First-principles data

* reaction Ru(chd)(CO)3* + O* → Ru(chd)(CO)2* + CO2* on Ru(0001) precovered with 5.0 O per nm², 1.59 nm² cell, chd: 1,3-cyclohexadiene: harmonic transition-state theory on rev-vdW-DF2 (remark: this method missed its lab check on clean surfaces' barriers; the barrier may be too low, as DFT didn't follow the whole path; DFT didn't follow the whole path; may be too fast, as any rise to the separated fragments isn't counted) log10 of the forward rate constant in s⁻¹ (200 °C, per site at unit coverages) -4.3, log10 of the forward rate constant in s⁻¹ (300 °C, per site at unit coverages) -1.2, log10 of the forward rate constant in s⁻¹ (400 °C, per site at unit coverages) 1.0